DFT results

Compound & Space group & Case & Method & Remark & Result \\
\hline
reaction RhCp(CO)* → Rh(Cp)* + CO* on Rh(111) & - & - & harmonic transition-state theory on rev-vdW-DF2 & this method missed its lab check on barriers; an adsorbate's ring lies on the surface, and has nearly left its metal & log₁₀ of the forward rate constant k$_f$ (s⁻¹) at 200 °C 10.4; log₁₀ of the forward rate constant k$_f$ (s⁻¹) at 300 °C 11.0; log₁₀ of the forward rate constant k$_f$ (s⁻¹) at 400 °C 11.4 \\
Hacac adsorbed on Al/Cu-terminated θ-CuAl2(101) & - & Hacac: acetylacetone (enol) & optB88-vdW//rev-vdW-DF2 & the same calculation in rev-vdW-DF2 missed its lab check on binding energies & Gibbs adsorption energy within the harmonic approximation at 200 °C and 10 Pa 0.01 eV; Gibbs adsorption energy within the harmonic approximation at 300 °C and 10 Pa 0.30 eV; Gibbs adsorption energy within the harmonic approximation at 400 °C and 10 Pa 0.59 eV \\
Si substituting for one N atom 4.3 Å below the (100) surface of TiN & - & - & rev-vdW-DF2 & this method missed its lab check on pure metals; run without spin, though it may be magnetic & E$_{sub}$(Si_N), references solid Si and gaseous NH$_3$ − 3/2 H$_2$ 6.08 eV \\
the gas-phase protolysis WF6 + CH3CH2OH → W(CH3CH2O)F5 + HF & - & - & ωB97X-D3(BJ) & - & entropy of reaction at 298 K and 1 bar 4.3 J/(mol K); vibrational zero-point term in Δ$_r$H -6.1 kJ mol⁻¹ \\
amorphous Ga-Zn-O with Ga:Zn = 5:1 & - & O atom (bonded to 3 Ga; 3.21 Å from the defect) at an O vacancy (charge +2; the missing O was bonded to 3 Ga; nearest metals Ga at 1.7 Å, Ga at 2.4 Å, Ga at 2.7 Å, Ga at 2.9 Å and Ga at 3.2 Å) & r2SCAN & not checked against measurements; a learned potential made the glass; without the cell's charged background, about 0.2 eV higher per unit of positive charge; with the core hole its sign may differ & ΔE$_B$(O 1s, initial state) with respect to the pristine-film O average -0.46 eV; initial-state O 1s core-level binding energy shift relative to the same atom in the defect-free structure 0.25 eV \\
the gas-phase dissociative ionization e⁻ + Hdmamp → CH3C(CH2)(CH3)OH + NMe2⁺ (rearranged) + 2 e⁻ & - & parent molecule: 1-dimethylamino-2-methyl-2-propanol & r2SCAN-D4//ωB97X-D3(BJ) & - & 0 K thermochemical limit for the reaction 8.94 eV \\
NbSi2 & P6222 & Ta on Si's site, rich limits set by the pure elements or spontaneous vacancies, ignoring other compounds & PBEsol on r2SCAN geometries & not checked against measurements & Ta impurity formation energy in the Nb-rich limit, referenced to bulk Ta 1.21 eV; Ta impurity formation energy in the Si-rich limit, referenced to bulk Ta 2.20 eV \\
unsupported 6-cation-layer (001) slab cleaved from ferroelectric o-ZrO$_2$ (Pca21) & - & 1 adsorbed H$_2$O per face in a 27 Å² cell, negative face given 1 H⁺ taken from the positive face, polar direction c & one-shot HSE06 on r2SCAN+rVV10 orbitals and geometries & not checked against measurements; rough, as the bare film leaves this phase & E$_{ads}$(H$_2$O) per cell vs. the bare slab (negative = favourable) -1.980 eV \\
zinc-blende GaAs & F-43m & Si on As's site next to a vacancy of Ga, net spin 1 μB at charge -1 and 0 μB at charge -2 & r2SCAN & one charge is never the lowest (negative U); depends on the cell's size & offset ΔQ of the potential energy curve minima for charge states -1 and -2 1.69 amu^½ Å; maximum displacement of any atom between the q = -1 and q = -2 geometries 0.07 Å \\
the reaction Sc(acac)3* → Sc(acac)2* + acac* on Al/Sc-terminated Al3Sc(111) precovered with 15.3 Al per nm² & - & 2.03 nm² cell, acac: acetylacetonate & optB88-vdW//rev-vdW-DF2 & the same calculation in rev-vdW-DF2 missed its lab check on clean surfaces' barriers; the surface itself rearranges; an adsorbed state may be short-lived; the barrier may be far too high, as the path may not begin at the reactant's lowest pose; DFT didn't follow the whole path & activation energy (E$_a$) relative to the adsorbed reactant state 0.71 eV \\
amorphous In-Zn-O with In:Zn = 1:3 & - & Zn atom (bonded to 4 O; 3.96 Å from the defect) at interstitial H (charge -1; as a hydroxyl; nearest metals In at 2.5 Å, Zn at 2.5 Å, Zn at 2.6 Å, Zn at 2.6 Å and Zn at 2.7 Å) & HSE06 on r2SCAN geometries & such values missed their lab check; a learned potential made the glass; it may ionize in a larger cell; metals trap two of the electrons, and in HSE06 such forms are almost never as stable as charge +1; includes a lasting rearrangement of the glass & ⁶⁷Zn NMR quadrupolar coupling parameter C_Q 31.5 MHz \\
bare GaN(10-10) & - & ordered monolayer of the phosphonic acid C6H6F9O3P (R-PO(OH)2 → RPO3H* + H*, R = 1H,1H,2H,2H-perfluorohexyl, H* on a surface anion), 2.43 molecules per nm², 2 per cell & rev-vdW-DF2 & this kind of calculation missed its lab check; such tilts were far too large; protons moved, so the layer isn't quite the equation's product & tail tilt ⟨θ⟩ from the surface normal 63.5 degrees \\
Rh(acac) + GeH$_4$ → RhH(GeH$_3$)(acac) (oxidative addition, gas phase) & - & acac: acetylacetonate & ωB97X-D3(BJ) & a ground state's spin is unsure & Hirshfeld stockholder charge of the first reactant's rhodium atom 0.36 e \\
B2 Zr1 & P6/mmm, No. 191 & C at a vacancy trap on the Zr sublattice, C with 3 B in its coordination shell, host B pushed out of the lattice sites & r2SCAN & - & C vibrational energy ħω (lowest of three modes, frozen host lattice) 58 meV; C vibrational energy ħω (middle of three modes, frozen host lattice) 69 meV; highest C vibrational frequency ħω in the rigid-lattice approximation 78 meV \\
pseudomorphic Si0.5Ge0.5 on Si(001) & - & interstitial H (charge +1; at the interface; nearest its centre are H at 0.0 Å, Si at 1.6 Å and Ge at 1.7 Å) in a stack & PBEsol on HSE06 geometries & atoms' shifts narrowly missed their lab check; one small model of the interface & Ge 2p ΔBE due to the defect (initial state, single atom, r = 3.9 Å from the defect centre) 0.25 eV; Ge 2p ΔBE due to the defect (initial state, single atom, r = 4.1 Å from the defect centre) 0.24 eV; Si 2p ΔBE due to the defect (initial state, single atom, r = 4.1 Å from the defect centre) 0.25 eV \\
1T-HfS$_2$ & - & point defect Ag$_{\mathrm{Hf}}$ & HSE06 & less sure for a partly filled d or f shell & (0/-) thermodynamic transition level above the valence band edge 0.34 eV; (0/-) thermodynamic transition level below the conduction band edge 1.53 eV \\